First-principles data

Compound, System, Functional, Remark, ⁷¹Ga quadrupole coupling C_Q (eQV_zz/h) [MHz]
amorphous Ga-Zn-O with Ga:Zn = 5:1, "Ga atom (bonded to 4 O; 2.71 Å from the defect) at an O vacancy (charge +2; the missing O was bonded to 3 Ga; nearest metals Ga at 2.0 Å, Ga at 2.1 Å, Ga at 2.7 Å, Ga at 2.7 Å and Zn at 3.2 Å)", LAK on r2SCAN geometries, such values missed their lab check; a learned potential made the glass, -27.0